[DFT-LDA] hexagonal AuGa5 [P-62m, #189]: formation energy = -0.02 eV/atom